Calculated properties

Ir3Co (space group P-6m2, no. 187), (11-20) slab, 5.4 Å film by MACE-MPA-0 (machine-learned potential) → surface energy σ 2.73 J m⁻²
Sr3Mg4Au4 (space group Immm, no. 71) by DFT-LDA → D(E) averaged from about 0.4 eV below to about 0.4 eV above E_F 0.477 states/eV per atom
HfTiS2Se2 (space group Pm, no. 6), 2D sheet, 2 layers by rev-vdW-DF2 → work function φ 5.67 eV
Sc4C2SSe (space group P-6m2), Si substituting for C, 1 in 8 by BLYP (remark: doubtful: it includes the strain energy of another functional's geometry) → substitution energy E_sub 1.89 eV
SrCaNCl (space group R3m, no. 160), (11-20) slab, 11.2 Å film by r2SCAN meta-GGA → EA 1.30 eV
Cu3P (space group P63cm) by HSE06 hybrid DFT → D(E) averaged from about 0.4 eV below to about 0.4 eV above E_F 0.073 states/eV per atom
NiSiP2 (space group P3m1, no. 156), substitutional germanium on the silicon site, 1 in 9 by r²SCAN+rVV10 → D(E) averaged from about 0.4 eV below to about 0.4 eV above E_F 0.359 states/eV per atom
ordered PbS0.5Se0.5 (space group P4/nmm, no. 129) by r²SCAN+SOC → enthalpy of formation -0.56 eV atom⁻¹